Computed values

TPSS gives ScAlGeSe in I-4m2, #119 a formation energy of -0.7 eV/atom.